Computed values

## PdSi (space group Pnma), Si on Pd's site
PBEsol + dilute-defect thermodynamics with r²SCAN vibrations results
remark: not checked against measurements
log10 ceq (per lattice site) at 400 °C, stoichiometric composition: -11.0
log10 ceq (per lattice site) at 400 °C, Pd-rich by 0.2 at.%: -19.7
log10 ceq (per lattice site) at 400 °C, Si-rich by 0.2 at.%: -2.7

## niobium disilicide (space group P6_222), silicon on the niobium site
RPBE + dilute-defect thermodynamics with r²SCAN vibrations results
remark: not checked against measurements
log10 ceq (per lattice site) at 400 °C, stoichiometric composition: -21.4
log10 ceq (per lattice site) at 400 °C, Nb-rich by 0.2 at.%: -41.2
log10 ceq (per lattice site) at 400 °C, Si-rich by 0.2 at.%: -2.7

## titanium monosilicide (space group Pnma), titanium on the silicon site
PBEsol + dilute-defect thermodynamics with r²SCAN vibrations results
remark: not checked against measurements
log10 ceq (per lattice site) at 400 °C, stoichiometric composition: -23.3
log10 ceq (per lattice site) at 400 °C, Si-rich by 0.2 at.%: -43.3
log10 ceq (per lattice site) at 400 °C, Ti-rich by 0.2 at.%: -2.7

## Al8Mo3 (space group C2/m), molybdenum monovacancy, site of multiplicity 4 and symmetry m, cell with β = 101°
PBEsol + dilute-defect thermodynamics with r²SCAN vibrations results
remark: the same calculation in r2SCAN missed its lab check on diffusion in compounds
log10 ceq (per lattice site) at 400 °C, stoichiometric composition: -14.4
log10 ceq (per lattice site) at 400 °C, Al-rich by 0.2 at.%: -7.3
log10 ceq (per lattice site) at 400 °C, Mo-rich by 0.2 at.%: -21.2

## vanadium trialuminide (space group I4/mmm), aluminum monovacancy, site of multiplicity 4 and symmetry -4m2, D022 structure
r²SCAN + dilute-defect thermodynamics with r²SCAN vibrations results
remark: this method missed its lab check on diffusion in compounds; uses lower magnetic states in which it wasn't relaxed
log10 ceq (per lattice site) at 400 °C, stoichiometric composition: -15.7
log10 ceq (per lattice site) at 400 °C, Al-rich by 0.2 at.%: -18.1
log10 ceq (per lattice site) at 400 °C, V-rich by 0.2 at.%: -13.9

## nickel monoaluminide (space group Pm-3m), aluminum on the nickel site
RPBE + dilute-defect thermodynamics with r²SCAN vibrations results
remark: not checked against measurements
log10 ceq (per lattice site) at 400 °C, stoichiometric composition: -13.4
log10 ceq (per lattice site) at 400 °C, Al-rich by 0.2 at.%: -8.4
log10 ceq (per lattice site) at 400 °C, Ni-rich by 0.2 at.%: -15.9

## Ni2Al3 (space group P-3m1), aluminum monovacancy, site of multiplicity 1 and symmetry -3m.
RPBE + dilute-defect thermodynamics with r²SCAN vibrations results
remark: the same calculation in r2SCAN missed its lab check on diffusion in compounds
log10 ceq (per lattice site) at 400 °C, stoichiometric composition: -18.8
log10 ceq (per lattice site) at 400 °C, Al-rich by 0.2 at.%: -19.4
log10 ceq (per lattice site) at 400 °C, Ni-rich by 0.2 at.%: -17.8

## Al4Ca (space group I4/mmm), Al vacancy, site of multiplicity 4 and symmetry 4mm
RPBE + dilute-defect thermodynamics with r²SCAN vibrations results
remark: the same calculation in r2SCAN missed its lab check on diffusion in compounds
log10 ceq (per lattice site) at 400 °C, stoichiometric composition: -5.1
log10 ceq (per lattice site) at 400 °C, Al-rich by 0.2 at.%: -5.7
log10 ceq (per lattice site) at 400 °C, Ca-rich by 0.2 at.%: -2.5

## Os2Al3 (space group I4/mmm), osmium on the aluminum site, site of multiplicity 2 and symmetry 4/mmm
PBEsol + dilute-defect thermodynamics with r²SCAN vibrations results
remark: not checked against measurements; uses lower magnetic states in which it wasn't relaxed
log10 ceq (per lattice site) at 400 °C, stoichiometric composition: -11.0
log10 ceq (per lattice site) at 400 °C, Al-rich by 0.2 at.%: -19.4
log10 ceq (per lattice site) at 400 °C, Os-rich by 0.2 at.%: -2.7

## dizirconium silicide (space group I4/mcm), silicon interstitial, in an open site, not as a dumbbell, lowest such form found
r²SCAN + dilute-defect thermodynamics with r²SCAN vibrations results
remark: not checked against measurements; uses lower magnetic states in which it wasn't relaxed
log10 ceq (per lattice site) at 400 °C, stoichiometric composition: -27.6
log10 ceq (per lattice site) at 400 °C, Si-rich by 0.2 at.%: -17.3
log10 ceq (per lattice site) at 400 °C, Zr-rich by 0.2 at.%: -41.5

## zirconium disilicide (space group Cmcm), zirconium interstitial, in an open site, not as a dumbbell, lowest such form found
r²SCAN + dilute-defect thermodynamics with r²SCAN vibrations results
remark: not checked against measurements
log10 ceq (per lattice site) at 400 °C, stoichiometric composition: -42.5
log10 ceq (per lattice site) at 400 °C, Si-rich by 0.2 at.%: -48.2
log10 ceq (per lattice site) at 400 °C, Zr-rich by 0.2 at.%: -31.0

## Al3Zr (space group Pm-3m), Zr on Al's site
r²SCAN + dilute-defect thermodynamics with r²SCAN vibrations results
remark: not checked against measurements
log10 ceq (per lattice site) at 400 °C, stoichiometric composition: -7.0
log10 ceq (per lattice site) at 400 °C, Al-rich by 0.2 at.%: -11.2
log10 ceq (per lattice site) at 400 °C, Zr-rich by 0.2 at.%: -2.7

## Pd2Al3 (space group P-3m1), Pd vacancy
PBEsol + dilute-defect thermodynamics with r²SCAN vibrations results
remark: the same calculation in r2SCAN missed its lab check on diffusion in compounds
log10 ceq (per lattice site) at 400 °C, stoichiometric composition: -7.2
log10 ceq (per lattice site) at 400 °C, Al-rich by 0.2 at.%: -6.7
log10 ceq (per lattice site) at 400 °C, Pd-rich by 0.2 at.%: -7.8

## AuAl (space group P2_1/m), aluminum on the gold site, site of multiplicity 2 and symmetry m, lowest such form found, cell with β = 92°
PBEsol + dilute-defect thermodynamics with r²SCAN vibrations results
remark: not checked against measurements
log10 ceq (per lattice site) at 400 °C, stoichiometric composition: -7.2
log10 ceq (per lattice site) at 400 °C, Al-rich by 0.2 at.%: -3.0
log10 ceq (per lattice site) at 400 °C, Au-rich by 0.2 at.%: -11.4

## Al6Re (space group Cmcm), rhenium monovacancy
RPBE + dilute-defect thermodynamics with r²SCAN vibrations results
remark: the same calculation in r2SCAN missed its lab check on diffusion in compounds
log10 ceq (per lattice site) at 400 °C, stoichiometric composition: -9.5
log10 ceq (per lattice site) at 400 °C, Al-rich by 0.2 at.%: -3.5
log10 ceq (per lattice site) at 400 °C, Re-rich by 0.2 at.%: -17.6

## Cu2Al3 (space group P-3m1), copper on the aluminum site, site of multiplicity 1 and symmetry -3m.
RPBE + dilute-defect thermodynamics with r²SCAN vibrations results
remark: not checked against measurements
log10 ceq (per lattice site) at 400 °C, stoichiometric composition: -2.1
log10 ceq (per lattice site) at 400 °C, Al-rich by 0.2 at.%: -2.2
log10 ceq (per lattice site) at 400 °C, Cu-rich by 0.2 at.%: -2.1